HfZrO4 in Cmmm, P on Hf's site, in the growth that favours it most, with chemical potentials relative to the elements of 0 eV for P and -4.33 eV for Hf by r2SCAN with HSE06 band edges (remark: the host itself is unstable; the chemical potentials are unsure; not checked against measurements) -> charge-state +1 formation energy (EF at the VB maximum) -0.20 eV, charge-state 0 formation energy (EF at the VB maximum) 3.65 eV, charge-state -1 formation energy (EF at the VB maximum) 6.58 eV, midgap formation energy 2.44 eV
GaAl7N8 in Cm, interstitial Ru, an ordered alloy, with the pure elements as reservoirs by HSE06 (remark: a lower state may be missing; a hybrid suits this metal reservoir poorly; not checked against measurements) -> charge-state -1 formation energy (EF at the VB maximum) 12.61 eV, charge-state -2 formation energy (EF at the VB maximum) 17.33 eV